First-principles data

At the HSE06 on r2SCAN geometries level, an O atom (bonded to 2 Ga and 1 Zn at 1.83 to 2.02 Å) in underdense amorphous InGaZnO<sub>4</sub> of density 4.75 g/cm³ (defect-free quenched configuration #3) (remark: such values missed their lab check; a learned potential made the glass) shows a quadrupole coupling C_Q of ¹⁷O of 6.08 MHz.
At the DFT-r2SCAN level, an O atom (bonded to 2 In and 1 Zn; 2.89 Å from the defect) at an O vacancy (charge +2; the missing O was bonded to 3 In and 1 Zn; nearest metals In at 2.1 Å, Zn at 2.5 Å, In at 2.6 Å, In at 2.6 Å and In at 3.5 Å) in amorphous indium-zinc oxide (1:1 In:Zn) (remark: such values missed their lab check; a learned potential made the glass; includes a lasting rearrangement of the glass) shows a quadrupole coupling C_Q of ¹⁷O of 5.80 MHz and a field-gradient asymmetry η of 0.44.